Simulation summary

ilmenite-type magnesium metatitanate, Sb-on-Ti substitution, 1/8 substitution / GGA-PBE / lattice constant a 5.140 Å / c-axis length 14.03 Å / average of the 3 shortest interatomic distances from the doping site 2.054 Å / atomic volume change ΔΩ/Ω0 2.034 %